First-principles data

tetragonal LaRhGa4Si2 (P4/mmm, tetragonal) by PBEsol+DMFT -> largest paramagnetic-state d-shell local moment at long times 0.000 μ_B, largest instantaneous d-electron local moment 1.137 μ_B, mass enhancement factor 1.008
Tl2TiCl2Br4 (C2/m), (001) surface, 11.7 Å film by vdW-DF2 -> valence band maximum below the vacuum level 6.90 eV
monoclinic CaY2ZrAs4 (P2/m, monoclinic), Si_As center (next to 1 Ca, 3 Y and 2 Zr), 1 in 16 by r2SCAN+D3(BJ)-ATM (remark: doubtful: it includes the strain energy of another functional's geometry) -> energy of substitution 2.34 eV
hexagonal Y2IrAl3 (P63/mmc, hexagonal), Ca_Y center, 1 in 12 by r2SCAN meta-GGA -> lattice parameter along the a axis 5.519 angstrom, unit cell dimension c 8.680 angstrom, average bond length at the dopant site (16 nearest neighbors) 3.245 angstrom, volume change per atom 0.086 %
orthorhombic CoCuC8N12 (Cmmm, orthorhombic) by PET-OMat-S (machine-learned potential) (remark: not the ground state; doubtful: it includes the strain energy of another functional's geometry) -> formation energy per atom 0.29 eV per atom
orthorhombic Zr6Ru5Pd(001) (Immm, orthorhombic), 13.8 Å film by WC -> E_vac − EF 3.66 eV
triclinic In2GaAl3As6 (P1, triclinic), Zn_Al center (site 2 of 3), 1 in 12 by r2SCAN meta-GGA -> lattice parameter along the a axis 4.094 angstrom, cell parameter along the b axis 8.218 angstrom, unit cell dimension c 9.213 angstrom, average bond length at the dopant site (4 nearest neighbors) 2.457 angstrom, volume change per atom -0.143 %
tetragonal InGa2Al3P6 (P-4m2, tetragonal), P_Al⁰ center (site 2 of 2), 24-atom cell by DFT (PBEsol) -> calculated maximum bandgap in the neighbourhood of the Fermi energy 0.415 eV, calculated ε(lowest unoccupied) − ε(highest occupied) 0.000 eV
ScAuAgGa, (110)-oriented film, about 9 Å thick by DFT (PBEsol) -> E_vac − EF 4.14 eV
SrCaSiO4 (P21/m), Al substituting for Si, 1 in 4 by sX-LDA -> calculated maximum bandgap in the neighbourhood of the Fermi energy 2.964 eV, calculated ε(lowest unoccupied) − ε(highest occupied) 2.747 eV, net μ_spin per cell 1 μ_B, maximum local spin moment 0.792 μ_B
monoclinic Zr6C3N2 (C2/m, monoclinic), Va_N⁰ center, 33-atom cell, from the pure elements by OFR2 (remark: doubtful: it includes the strain energy of another functional's geometry) -> defect formation energy 4.05 eV
trigonal LaAg3Sb2(10-10) (P-3m1, trigonal), 16.0 Å film by mBEEF (remark: doubtful) -> E_vac − EF 4.28 eV
trigonal Nb10Ge7 (P-31m, trigonal) by r2SCAN meta-GGA -> N(E) within ~0.4 eV of EF 0.491 states/eV per atom
monoclinic In5Ga3P8 (Cm, monoclinic) by vdW-DF-cx -> calculated maximum bandgap in the neighbourhood of the Fermi energy 0.762 eV, calculated ε(lowest unoccupied) − ε(highest occupied) 0.762 eV
2H-MoTe2 (P63/mmc), Sn substituting for Mo, 1 in 8 by HISS -> calculated ε(lowest unoccupied) − ε(highest occupied) 0.000 eV, net μ_spin per cell 0.000 μ_B, maximum local spin moment 1.257 μ_B
HfS2 (R-3m), sheet, 1 layer by HSEsol -> calculated electronic band gap 2.01 eV; vs measured: HfS2 (P-3m1): band gap 1.96 eV (n-type)
Li4Pb2SnGeS4Se4 (P2) by HSE06 hybrid DFT (remark: doubtful: it includes the strain energy of another functional's geometry) -> excess enthalpy over a mechanical mixture of P2 Li2PbSnS2Se2 and P2 Li2PbGeS2Se2 4.297 meV atom⁻¹
rhombohedral MgCd4S5 (R3m, rhombohedral) by HSE06 hybrid DFT -> calculated smallest direct gap 2.390 eV
orthorhombic YTeBr (Pmmn, orthorhombic) by HSE03 -> calculated smallest direct gap 1.996 eV
kappa-Zr9Mo4O3 by CHGNet 0.3.0 (machine-learned potential) -> Hill shear modulus 15.47 GPa, modulus of elasticity (Hill average) 44.31 GPa, elastic tensor component C11 124.2 GPa, elastic tensor component C12 96.95 GPa, elastic tensor component C13 97.49 GPa, elastic tensor component C33 148.2 GPa
In2VO5 (Cmcm), (001) surface, 10.3 Å film by MVS -> maximum local spin moment 0.982 μ_B
orthorhombic Mg2ZnSi (Amm2, orthorhombic) by DFT (PBEsol) (remark: without LO-TO splitting) -> maximum zone-center phonon frequency (no LO-TO splitting) 324 cm^-1
trigonal In3Ga5Se5S3 (P3m1, trigonal), S_Se⁰ center (site 2 of 5), 64-atom cell, from the pure elements by r2SCAN+D4 -> defect formation energy -0.21 eV
hexagonal Hf6PtAl2 (P-62m, hexagonal) by r2SCAN+SOC -> N(E) within ~0.4 eV of EF 0.767 states/eV per atom
monoclinic CoAgCu(100) (C2/m, monoclinic), 11.9 Å film by HSEsol (remark: doubtful: the cells may be in different spin or electronic states, so their differences needn't come from the stated change) -> maximum local spin moment 2.058 μ_B
orthorhombic Ba2IrPdIn4(010) (Amm2, orthorhombic), 9.0 Å film by rev-vdW-DF2 -> calculated electronic band gap 0.00 eV
orthorhombic Mo5RuAgAl (Pmm2, orthorhombic), Sn_Al center, 1 in 4 by optPBE-vdW -> N(E) within ~0.4 eV of EF 0.656 states/eV per atom
OsTlO3 (R-3), (11-20) surface, 10.7 Å film by HSE06 hybrid DFT (remark: doubtful: the gap is so narrow that the bands may be crossed or inverted) -> calculated electronic band gap 0.11 eV
monoclinic La3Ag4Sn2Ge2(110) (C2/m, monoclinic), 6.5 Å film by HSEsol -> E_vac − EF 3.41 eV
YWN3 (R3c), P substituting for N, 1 in 24 by r2SCAN meta-GGA -> calculated maximum bandgap in the neighbourhood of the Fermi energy 1.449 eV, calculated ε(lowest unoccupied) − ε(highest occupied) 1.449 eV
tetragonal Co3Se4 (I41/amd, tetragonal), P_Se center, 1 in 16 by DFT-LDA (remark: doubtful: it includes the strain energy of another functional's geometry) -> energy of substitution 0.15 eV
monoclinic LiPrO2(001) (P21/c, monoclinic), 5.5 Å film by DFT (PBEsol) -> E_vac − EF 2.71 eV